Simulation summary

| crystal | case | method | remark | energy change on moving the solute from a substitutional site in bulk Rh to the most stable segregation site [eV] |
|---|---|---|---|---|
| Zn segregated at the Σ5 (210)[001] symmetric tilt grain boundary in fcc Rh | one solute atom per 0.81 nm² | RPBE | the same calculation in r2SCAN missed its lab check | -0.24 |